## cubic La₄GeSe₃ (#221)
r2SCAN+rVV10 results
mean atomic volume: 28.7 Å³/atom

## hexagonal Cd₃Sn (#194)
r2SCAN+rVV10 results
formation enthalpy: 0.11 eV atom⁻¹

## triclinic Mg₃Ni₄O₈ (#1)
r2SCAN+U results
calculated smallest direct band-gap energy Eg,dir: 0.72 eV

## trigonal Mn₂Ru₄N (#164)
r²SCAN results
magnetization M: 0.00 μ_B/atom

## Hf3Bi (I-4)
r2SCAN+rVV10 results
mean atomic volume: 22.9 Å³/atom

## Mn2BPN4 (I-4)
HSE results
calculated band gap Eg: 2.90 eV

## Ge5As4P25 (P-1)
r2SCAN+rVV10 results
calculated density: 3.27 g/cm³
E_hull (compound itself excluded from the hull): 17 meV/atom
cohesive energy (E_coh): 3.56 eV atom⁻¹

## trigonal PtAu₄H (#164)
r2SCAN+D4 results
calculated density: 18.38 g/cm³
N(EF): 0.254 per eV per atom

## rhombohedral KGaAl₂SnP₄ (#160)
r2SCAN+rVV10 results
mean atomic volume: 22.9 Å³/atom

## tetragonal Zr₂OsPtSb₂ (#122)
Meep, on r2SCAN with the gap of HSE06 results
wire grid polarizer contrast ratio at 365 nm: 51.7 dB
wire-grid polarizer transmittance at 365 nm: 56 %

## cubic Au₃TaTe₄ (#215), temperature: 300
Boltzmann equation in PET-MAD, on a structure that the potential relaxed and DFT didn't results
mean phonon thermal conductivity κph at 300 K from the Peierls-Boltzmann equation with a learned interatomic potential: 1.16 W/(m K)
κph at 300 K along the most thermally conductive direction, from the BTE using a machine learning potential (MLP): 1.16 W/(m K)
lowest principal lattice thermal conductivity (LTC) at 300 K from a phonon BTE calculation with a machine learning potential (MLP): 1.16 W/(m K)
anisotropy factor κ_lat(max)/κ_lat(min) at T = 300 K from the BTE with MLIP force constants: 1.00
orientation-averaged phonon thermal conductivity at 300 K excluding phonon-isotope scattering (BTE with MLIP force constants): 1.16 W/(m K)
average phonon linewidth as a percentage of frequency at 300 K from a BTE calculation with a machine learning potential (MLP): 3.93 %

## rhombohedral MgHfS₃ (#148)
r²SCAN results
incompressibility: 80 GPa

## SrLaNbVO6 (P21)
r²SCAN results
site magnetic moment (max.): 1.60 μ_B
magnetisation μ0M: 0.00 T
magnitude of the spin polarisation of the Fermi-level density of states: 0.00 %
E(lowest non-FM order) − E(FM): -81 meV per magnetic atom

## trigonal Zr₄C₃Br₂ (#164)
r²SCAN results
magnetization M: 0.00 μ_B/atom

## tetragonal NiRu₃Al₄ (#123)
LDA results
formation enthalpy: -0.67 eV atom⁻¹

## triclinic Na₁₄Cu₇Ti₅Sn₂O₂₈ (#2)
r2SCAN+U results
remark: the magnetic order is undecided
site magnetic moment (max.): 0.69 μ_B
magnetisation μ0M: 0.13 T
E(lowest non-FM order) − E(FM): 0.0 meV per magnetic atom

## TaMo3 (P4/nmm)
r²SCAN results
shear modulus of elasticity: 120 GPa
E-modulus: 311 GPa

## trigonal Cu₃SiTe₃ (#162)
r²SCAN results
formation enthalpy: -0.01 eV atom⁻¹

## TcSi2 (P6222)
r²SCAN results
formation enthalpy: -0.30 eV atom⁻¹

## rhombohedral ZrTi₆N₇ (#148), spin-orbit: if heavy
linear response in r2SCAN results
electron-phonon coupling constant λ: 0.59

## Ca5MgZn8O2N8 (P63mc), (10-11) surface
r²SCAN results
remark: may be polar
γ_surf: 1.69 J/m²

## CuNi6O12 (I41/amd), double counting: following, bands: r2scan, kelvin: 600
r2SCAN+DMFT at 600 K results
relative change in ρ at one-tenth of the assumed scattering rate: 8 %
paramagnetic DMFT electronic thermal conductivity at 600 K: 0.8 W/(m K)

## (101̄)-oriented monoclinic Hf₂Zr₂Os₂PdPtSb₄ surface (#5)
r²SCAN results
WF: 3.65 eV

## Ca4LaBi3O (P4/mmm)
r²SCAN results
magnetization M: 0.00 μ_B/atom